Simulation summary

w-aluminum nitride, C at an interstitial site (C_i), net spin moment: 0 μB for charge +4, 1 μB for charge +3
functional: DFT (r2SCAN)
remark: one charge is never the lowest (negative U); the same atoms are lower as another defect; an unsure charge correction; such barriers missed their lab check, and real ones can be far lower
hole capture barrier E_b (classical, CCD, initial charge state q = +3): 0.13 eV
activation barrier for capture of a hole at charge +3, Marcus model: 0.11 eV

OH-terminated α-cristobalite SiO2(101) bearing 4.9 single Si–OH groups per square nanometer, O atom (in C3H10NOSi; bonded to H and Si; accepting an H bond from O, donating an H bond to O) of the adsorbed product of the step O-SiMe2(NMe2)* + H2O → O-SiMe(NMe2)(OH)* + CH4 (earlier: SiMe2(NMe2)2 binds at O-H and loses NMe2 as HNMe2), surface concentration Γ = 0.61 nm⁻²
functional: r2SCAN ΔSCF on r2SCAN+rVV10 geometries
remark: its lab check passed, but had no case like this; the product may have lower forms
BE(O 1s) relative to E_vac of the surface prior to adsorption (single-line experimental calibration): 538.18 eV
O 1s CLS relative to the substrate component: 0.20 eV
initial-state part of BE(O 1s) − BE(substrate O 1s): -0.07 eV
final-state relaxation term in BE(O 1s) − BE(substrate O 1s): 0.27 eV